{"formula": "m-hafnium(IV) oxide", "case": "sulfur-for-oxygen substitution next to a native oxygen interstitial, charge -2, on the O site with 3 Hf at 2.04 to 2.14 Å, atom: Hf with 6 O at 2.11 to 2.19 Å and 1 S at 2.42 Å, 2.3 Å from the defect", "xc": "r²SCAN ΔSCF", "remark": "such values missed their lab check, which had only other elements; the frozen core may make Hf's shifts 10 to 20% too large", "binding-energy shift of the Hf 4f photoemission peak from its position in the defect-free material [eV]": -0.53, "Hf 4f BE shift due to initial-state effects, relative to the perfect lattice [eV]": -0.34, "screening contribution to the Hf 4f binding-energy shift with respect to the pristine crystal [eV]": -0.19}
{"formula": "(001)-oriented monoclinic HfO2 on amorphous SiO2", "case": "added Hf atom (bonded to 6 O at 1.92 to 2.23 Å; 1.1 Å into the amorphous SiO2 from the interface) at interstitial Hf (charge -2; 1.1 Å into the amorphous SiO2 from the interface) in a stack", "xc": "PBEsol ΔSCF on HSE06 geometries", "remark": "atoms' shifts narrowly missed their lab check; one small model of the interface; includes a wider rearrangement of the stack; atoms move off their sites; the frozen core made Hf's shifts 21% too large in test molecules; includes this model's interface dipole", "Hf 4f XPS peak shift on the binding-energy scale, measured from the mean position inside the defect-free monoclinic-phase HfO2 [eV]": -1.37, "initial-state contribution to the Hf 4f core-level shift relative to the average line inside defect-free monoclinic HfO2 [eV]": -1.33, "screening part of the Hf 4f XPS chemical shift, measured from the mean line position within the monoclinic HfO2 with the defect absent [eV]": -0.04}